compound; symmetry; case; method; remark; θD from the mean sound velocity [K]
La2TeSO2; Aem2; 2 + 2 superlattice; SevenNet-l3i5 (machine-learned potential); -; 260.4
Hf4AgHgN2; P-6m2; 1 + 1 superlattice; PET-OMAD-S (machine-learned potential); -; 287.5
orthorhombic Ru2Mn2ScLuSi2Ge2; C222; (1,1) superlattice; MACE-MPA-0 (machine-learned potential); -; 345.0
monoclinic Pd8Co2PtFe; Pm; -; MACE-MPA-0 (machine-learned potential); -; 319.8
monoclinic Ta2YLaO8; P2; (1,1) superlattice; SevenNet-0 (machine-learned potential); -; 381.0
monoclinic AgLiP2; Cc; -; MACE-MPA-0 (machine-learned potential); doubtful; 258.2
orthorhombic BiGaInCoLa; Pmmm; (1,1) superlattice; PET-OMat-S (machine-learned potential); -; 208.2
MgAsP; I212121; 1 + 1 superlattice; DFT-LDA; -; 288.2